KCoF3 [P4/mmm], -3% uniaxial strain along [100], other dimensions held by SevenNet-l3i5 (machine-learned potential) => energy relative to the unstrained cell 4.709 meV/atom, uniaxial stress, positive in tension -3.857 GPa